Computed values

When a Ga atom (bonded to 4 O; 3.31 Å from the defect) at an O vacancy with one H 3.0 Å away (charge -1; as H on metal; the missing O was bonded to 3 Ga; the metals nearest to the vacant site are Ga at 1.0 Å, Ga at 1.8 Å, Ga at 2.5 Å, Ga at 3.0 Å and Ga at 3.2 Å) in Ga₂O₃ with an amorphous structure is calculated with r²SCAN (remark: not checked against measurements; a learned potential made the glass; metals trap two of the electrons; includes a lasting rearrangement of the glass; without the cell's charged background, about 0.2 eV higher per unit of positive charge; with the core hole its sign may differ), the initial-state Ga 1s binding-energy shift (relative to its element's mean in the defect-free film) is -0.13 eV and the initial-state Ga 1s binding-energy shift (relative to the same atom without the defect) is -0.11 eV.

When Ni on Al's site in wurtzite AlN (space group P63mc) (charge -2, spin 1/2, about Cs symmetry, nucleus: N with 3 Al at 1.82 Å and 1 Ni at 2.06 Å, 2.06 Å from the atom with the most spin) is calculated with r²SCAN on HSE06 geometries (remark: in a test radical the isotropic part was over 25% off the all-electron value), the isotropic ¹⁴N hyperfine coupling a is 6.31 MHz and the axial ¹⁴N hyperfine coupling b (A∥ = a + 2b) is 1.83 MHz.

We ran harmonic transition-state theory on r²SCAN+rVV10//rev-vdW-DF2 on the reaction O2* → 2 O* on Si-terminated Mo3Si(110) precovered with 17.0 O per nm² (1.35 nm² cell) (remark: the same calculation in rev-vdW-DF2 missed its lab check on clean surfaces' barriers; the surface itself rearranges; the layer rearranges into a lower form than its reference; an adsorbed state may be short-lived; it may split as it lands; the layer has a lower arrangement that the search missed; counts from the reactant's rearranged layer; the search may have missed a lower arrangement of the layer; may include a further rebuilding of the surface) and found that its log10 of the forward rate constant in s⁻¹ (200 °C) is 6.4, its log10 of the forward rate constant in s⁻¹ (300 °C) is 7.6 and its log10 of the forward rate constant in s⁻¹ (400 °C) is 8.4.

When the C-vacancy pair (C_O–V_O) in o-HfO₂ (space group Pca2₁, orthorhombic) (charge +1, spin 1/2, on the O site with 4 Hf at a mean 2.18 Å and the O site with 4 Hf at a mean 2.18 Å, about C1 symmetry, nucleus: O with 3 Hf at 2.02 to 2.21 Å, 2.51 Å from the atom with the most spin) is calculated with HSE06 (remark: this charge is never the stable one; the electron may be partly the host's own), the net p spin on the atom (in its PAW sphere) is 0.060 electrons.

We ran r²SCAN+rVV10 on the ligand transfer F* + Hacac → acac* + HF, which hands acac to a top Ca atom (originally bonded to 7 F) on (111) CaF₂ (1.52 nm² cell) and found that its Bader charge of the reacting F atom at the transition state is -0.79 e, its Bader charge of the reacting H atom at the transition state is 0.69 e and its Bader charge of the reacting O atom at the transition state is -1.25 e.

We ran HSE06 ΔSCF on a Si atom (bonded to 3 O at 1.65 to 1.67 Å and 1 Si at 2.44 Å; 1.3 Å from the defect's centre; 5.7 Å into the amorphous SiO2 from the interface) at an O vacancy (charge 0; 5.5 Å into the amorphous SiO2 from the interface) in a stack of GaN(11̄00)–SiO₂ interface structure (remark: atoms' shifts narrowly missed their lab check; one small model of the interface; the frozen core made Si's shifts 12% too large in test molecules) and found that its core-level Si 2p binding-energy shift (relative to the mean line inside the amorphous SiO2 without the defect) is -0.12 eV.

When a C atom (in C12H9Co2O6; bonded to O and Co, and to Ru of the surface) of reacted dicobalt hexacarbonyl tert-butylacetylene (split into C12H9Co2O6 (on O and Ru) and H (on Ru)) on Ru(0001) with a quarter monolayer of atomic oxygen adsorbed at hcp hollows in a (2×2) arrangement (coverage 0.57 per nm²) is calculated with RPBE ΔSCF on r²SCAN+rVV10 geometries (remark: not checked against measurements; other products may be lower), the core-level C 1s binding-energy shift (relative to C bonded to O and Co in gaseous CCTBA, a mean over 6 such atoms, after adding the adsorbate-free surface's work function) is -2.40 eV.

When a Si vacancy with added 3 H near the interface of SiO2 on 4H-SiC(11-20) (2.3 Å into the 4H-SiC from interface 1) is calculated with HSE06 (remark: one site in one model), the net spin moment (charge state +1) is 0.00 μB.

When the gas-phase dissociative electron attachment e⁻ + TePhCl → TePh + Cl⁻ is calculated with PBE0-D3(BJ)//ωB97X-D3(BJ) (remark: not checked against measurements), the thermochemical threshold energy at 0 K is -0.94 eV.

When B on Mg's site next to interstitial H in MgO (space group Fm-3m) (charge +1, spin 1/2, about Cs symmetry, nucleus: O with 5 Mg at 1.99 to 2.07 Å, 2.79 Å from the atom with the most spin, mean of 2 alike) is calculated with HSE06 (remark: this charge is never the stable one), the isotropic ¹⁷O hyperfine coupling a is -19.5 MHz, the axial ¹⁷O hyperfine coupling b (A∥ = a + 2b) is -4.31 MHz, the quadrupole coupling eQVzz/h of ¹⁷O is 1.20 MHz, the field-gradient asymmetry η is 0.17, the net spin on the atom (in its Voronoi cell) is 0.025 electrons and the net s spin on the atom (in its PAW sphere) is 0.002 electrons.

When B on Ga's site next to interstitial N in wurtzite GaN (space group P63mc) (charge 0, Cs symmetry, local vibrational mode: the highest of 10, an asymmetric N-N-B stretch) is calculated with HSE06 at r²SCAN's lattice, the harmonic wavenumber is 1359 cm-1.

When the reaction Zn-O + H2 → Zn-H + H-O of one molecule with one Zn-O bond in amorphous-phase InGaZnO₄ (at one 2.06 Å bond picked as typical, with the attacked Zn bonded to 5 O, and the leaving O to 2 Zn and 2 In at angles of 84°, 115° and 138° to the bond, with the molecule beside it, before it reacts) is calculated with r²SCAN+rVV10 (remark: a learned potential made the glass), the Bader charge of the attacked Zn is 1.30 e, the Bader charge of the leaving O is -1.28 e, the Bader charge of the molecule's attacking H is 0.02 e and the Bader charge of the transferred H is -0.04 e.

When B on Si's site next to F on O's site in HfSiO4 (space group I41/amd) (in its lowest form at each charge) is calculated with DD-r²SCAN (remark: the pair may not be bound; not checked against measurements), the relaxation volume (charge -2, Fermi level at the valence band top) is 0.5 Å³, the relaxation volume (charge -2, Fermi level at the conduction band bottom) is -7.3 Å³, the slope of the formation energy with tensile biaxial strain in the (001) plane (charge -2, Fermi level at the valence band top) is 61 meV/%, the slope of the formation energy with tensile strain under uniaxial stress along [100] (charge -2, Fermi level at the valence band top, minimum over orientations) is 9 meV/% and the slope of the formation energy with tensile strain under uniaxial stress along [100] (charge -2, Fermi level at the valence band top, maximum over orientations) is 49 meV/%.

When Hf₀.₅Zr₀.₅O₂ (polar orthorhombic, No. 29) doped with La and W on 12.5% and 6.25% of the cation sites respectively (stress-free, one quasi-random Hf13Zr13La4W2O64 cell, uniform polarization reversal with oxygen crossing the cation planes, through Pbcm) is calculated with r²SCAN+rVV10 (remark: this method missed its lab check; real films switch at far lower fields), the intrinsic coercive field from the path's steepest slope (forward) is 16.0 MV/cm and the intrinsic coercive field from the path's steepest slope (backward) is 19.6 MV/cm.

When SiH3SiHSiH3 adsorbed on Si-terminated MnP-type RhSi(011) (axes b < a < c) precovered with 4.4 PF3 per nm² (1.58 nm² cell) is calculated with rev-vdW-DF2 (remark: this method missed its lab check on clean surfaces; an adsorbed state may be short-lived), the formation energy (against SiH4(g) and H2(g)) is 0.20 eV.

We ran HSE06-D3(BJ)//r²SCAN+rVV10 on the etch step (*O)2SiF2 + CF3(g) → (*O)SiF2(CF3) + *O• (CF3• breaking the Si-O back bond, from the Si side; once the site has reacted with 1 HF) on F-terminated α-cristobalite SiO₂(101) (4.9 F nm⁻²) (1.63 nm² cell) (remark: not checked against measurements) and found that its adsorption energy before reaction (negative if bound) is -0.14 eV and its reaction energy (from the separated reactants to the product) is 2.27 eV.

We ran optB88-vdW//rev-vdW-DF2 on the reaction H2O* → OH* + H* on Ir(111) precovered with 2.9 CH2CHCH2 per nm² (1.03 nm² cell) (remark: the same calculation in rev-vdW-DF2 missed its lab check on clean surfaces' barriers) and found that its activation barrier from the adsorbed reactant is 0.66 eV and its reverse activation barrier from the separately adsorbed products is 0.67 eV.

We ran r²SCAN on HSE06 geometries on the Ga-N pair (Ga_Sn–N_O) in rutile SnO₂ (charge -1, spin 1/2, about C2v symmetry, nucleus: O with 2 Sn at 2.03 to 2.04 Å and 1 Ga at 2.04 Å, 2.85 Å from the atom with the most spin, mean of 4 alike) (remark: in a test radical the isotropic part was over 25% off the all-electron value) and found that its isotropic ¹⁷O hyperfine coupling a is -1.55 MHz and its axial ¹⁷O hyperfine coupling b (A∥ = a + 2b) is -2.21 MHz.

We ran optB88-vdW//rev-vdW-DF2 on SiBrCl adsorbed on Sc/Si-terminated ScSi(010) (axes c < a < b) (remark: the same calculation in rev-vdW-DF2 missed its lab check; some starts fell apart, so it may be short-lived) and found that its formation energy (against HCl(g), SiH4(g), HBr(g) and H2(g)) is -3.63 eV.

When a Zr-on-Al substitution in ordered Ga₀.₈₇₅Al₀.₁₂₅As (space group F4̄3m, cubic) (an ordered alloy) is calculated with r²SCAN, the Bader charge of the Zr atom (defect charge +1) is 1.78 e and the Bader charge of the Zr atom (defect charge 0) is 1.60 e.

When a Ni-on-Ga substitution in zinc blende GaAs (neutral, 3 unpaired electrons, 1e20 defects/cm³) is calculated with PBEsol (partly with r²SCAN force constants) + T-matrix and Boltzmann transport (remark: the same calculation in r2SCAN missed its lab check; leaves out scattering by the defect's spin or reorientation; from a small supercell, whose images affect the defect strongly; sensitive to a small gap between the defect's levels), the reduction of the lattice thermal conductivity at 300 K is 20 % and the added thermal resistivity at 300 K is 6.9 m K/kW.

When the second transition state in the aqueous cleavage of the Si-O bond of Si(OH)F2-OH by F⁻ with NH4⁺ (3 further explicit waters, etchant at 1 mol/L, its parts already together, associative path; at this point: 2 H transfers) is calculated with ωB97M-V/SMD//B3LYP-D4, the Si-O Wiberg bond order (bond to the leaving group) is 0.59, the intrinsic atomic orbital charge on the central Si is 2.02 e and the intrinsic atomic orbital charge on the leaving O is -0.78 e.

When P transport along the Σ7 symmetric tilt grain boundary of fcc Rh (boundary plane (321), tilt axis [1̄11]) is calculated with RPBE (remark: the same calculation in r2SCAN missed its lab check), the segregation energy from its most stable site in bulk Rh (negative if bound) is -1.66 eV.

When a Ga atom (bonded to 4 O; 3.31 Å from the defect) at an O vacancy holding two H (charge 0; as two H on metals; the missing O was bonded to 2 Ga and 1 Zn; nearest metals Ga at 1.7 Å, Ga at 1.9 Å, Zn at 2.0 Å, Ga at 3.0 Å and Ga at 3.2 Å) in Ga-Zn-O in the amorphous phase (Ga:Zn at. ratio 5:1) is calculated with HSE06 on r²SCAN geometries (remark: such values missed their lab check; a learned potential made the glass), the quadrupole coupling C_Q of ⁷¹Ga is -13.9 MHz.

When N incorporated interstitially just under the mixed Al–Ni termination of NiAl(110) (the most weakly bound atom of an adsorbed layer of 5.7 N atoms/nm² (4 per cell), with the others left on the surface, most stable site 2.15 to 4.3 Å deep) is calculated with RPBE on rescaled rev-vdW-DF2 geometries (remark: the same calculation in rev-vdW-DF2 missed its lab check on pure metals), the energy relative to N on the surface is 0.61 eV.

We ran B2GP-PLYP-D3(BJ)//ωB97X-D3(BJ) on the gas-phase dissociative ionization e⁻ + LaCl2(OtBu) → LaCl2 + OtBu⁺ (rearranged) + 2 e⁻ (remark: not checked against measurements) and found that its thermochemical threshold energy at 0 K is 10.93 eV.

When a Mo-on-Al substitution in ordered In₀.₂₅Al₀.₇₅P (space group P4̄3m, cubic) (an ordered alloy) is calculated with DD-RSH-CAM, the distance from the Mo atom to its nearest neighbour, P (charge +1) is 2.38 Å, the displacement of the Mo atom from the lattice site (charge +1) is 0.01 Å, the distance from the Mo atom to its nearest neighbour, P (charge 0) is 2.43 Å, the displacement of the Mo atom from the lattice site (charge 0) is 0.01 Å, the distance from the Mo atom to its nearest neighbour, P (charge -1) is 2.46 Å and the displacement of the Mo atom from the lattice site (charge -1) is 0.01 Å.

We ran PW6B95-D3(BJ)//ωB97X-D3(BJ) on the gas-phase protolysis Cu(P(CH3)3)Cp + HCOOH → Cu(P(CH3)3)(HCOO) + CpH (remark: the same calculation in ωB97M-V missed its lab check on transition metals' reaction enthalpies) and found that its reaction enthalpy at 298 K is 9.0 kJ/mol.

We ran optB86b-vdW on r²SCAN geometries on an Os-on-Ti substitution in RuTi (space group Pm3̄m, cubic) (rich limits set by the pure elements or spontaneous vacancies, ignoring other compounds) (remark: not checked against measurements; may not be converged with the cell's size) and found that its solution energy (Ru-rich, Os from bulk Os) is 1.34 eV and its solution energy (Ti-rich, Os from bulk Os) is 2.87 eV.

We ran r²SCAN+rVV10 on a C atom (in C4H13HfN2O; bonded to 3 H and N; one of 4 alike) of the adsorbed product of the step O-Hf(NMe2)3* + H2O → O-Hf(NMe2)2(OH)* + HNMe2 (earlier: Hf(NMe2)4 binds at O-H and loses NMe2 as HNMe2) on hydroxylated m-ZrO₂(001) at a bridging OH coverage of 7.5 nm⁻² (coverage 0.93 per nm²) (remark: the product may have lower forms) and found that its bond length C-H is 1.10 Å, its bond length C-N is 1.45 Å and its height above the adsorbate-free surface's top heavy atom is 3.8 Å.

We ran HSE06 on Zn on Ga's site next to interstitial H in zinc-blende GaP (space group F-43m) (charge -1, spin 1/2, about Cs symmetry, nucleus: Ga with 4 P at 2.36 Å, 3.89 Å from the atom with the most spin) (remark: this charge is never the stable one) and found that its net spin on the atom (in its Voronoi cell) is 0.020 electrons, its net s spin on the atom (in its PAW sphere) is 0.006 electrons, its net p spin on the atom (in its PAW sphere) is 0.008 electrons and its net d spin on the atom (in its PAW sphere) is 0.003 electrons.

When the P-vacancy pair (P_Si–V_Si) in 3C-SiC (3C polytype, charge -1, spin 1, about Cs symmetry, nucleus: Si with 4 C at 1.82 to 1.92 Å, 1.82 Å from the atom with the most spin, mean of 2 alike) is calculated with DD-PBE0 on HSE06 geometries (remark: the isotropic part lacks core polarization), the isotropic ²⁹Si hyperfine coupling a is 11.2 MHz and the axial ²⁹Si hyperfine coupling b (A∥ = a + 2b) is -0.46 MHz.